DFT results

compound & symmetry & method & remark & formation energy from the elements [eV atom⁻¹] \\
\hline
Na2SrS2 & P-3m1 & PET-OMat-S (machine-learned potential) & - & -1.49 \\
TiNiIn & P63/mmc & rMS-RPBEl & doubtful: it includes the strain energy of another functional's geometry & -0.28 \\